Simulation summary

loss of one H atom from adsorbed CH3CHC to the Ir(211) surface, leaving CH2CHC* and H* / harmonic transition-state theory on optB88-vdW//rev-vdW-DF2 (remark: the same calculation in rev-vdW-DF2 missed its lab check on barriers) / log10 of the forward rate constant in s⁻¹ (200 °C) 7.4 / log10 of the forward rate constant in s⁻¹ (300 °C) 8.3 / log10 of the forward rate constant in s⁻¹ (400 °C) 8.9 / log10 of the backward rate constant in s⁻¹ (300 °C, per site at unit coverages) 4.0
(2×2)-O_hcp/Ru(0001) at θ_O = 0.25, O atom (bonded to Mo, and to 2 Ru of the surface) of intact adsorbed MoO2Cl2, surface coverage 0.99 nm⁻² / r2SCAN ΔSCF on r2SCAN+rVV10 geometries (remark: not checked against measurements; at best metastable, as a reacted form is lower) / core-level O 1s binding-energy shift (relative to O bonded to Mo in gaseous MoO2Cl2, after adding the adsorbate-free surface's work function) -3.38 eV / initial-state part of the O 1s shift (relative to O bonded to Mo in gaseous MoO2Cl2, after adding the adsorbate-free surface's work function) -0.32 eV / final-state (screening) part of the O 1s shift (relative to O bonded to Mo in gaseous MoO2Cl2, after adding the adsorbate-free surface's work function) -3.06 eV
Nb2O5 in the amorphous state, one Ar atom, at one cell's limiting aperture, a ring window of 6 Nb and 6 O atoms, centered 2.04 Å from the closest atom of the undeformed glass, nearest contact Ar–O 2.71 Å / PBE0-D3(BJ) on r2SCAN+rVV10 geometries (remark: not checked against measurements; a learned potential made the glass; bonds of the glass change) / barrier to permeation (highest point of the easiest path through the glass, relative to the free gas) 0.99 eV / barrier to diffusion (highest point of the easiest path through the glass, relative to the lowest site) 1.17 eV
3-cation-layer unsupported (100) slab of polar Pmn2_1 HfO2, clean slab, indexed to a 3.4 × 5.1 × 3.8 Å bulk cell / r2SCAN+rVV10 (remark: not checked against measurements; it may have no barrier to the lower form; only metastable) / polar displacement in the film's middle as a share of the bulk's (along the bulk's direction) 126 % / polar displacement of the cations relative to the anions in the film's middle (in-plane magnitude) 0.400 Å / polar displacement of the cations relative to the anions in the film's middle (out-of-plane magnitude) 0.000 Å